Calculations on bulk self-diffusion of iridium with RPBE (remark: the same calculation in r2SCAN missed its lab check) yield an energy of formation of an Ir vacancy of 1.58 eV and a formation energy E_f of the Ir self-interstitial defect of 8.62 eV.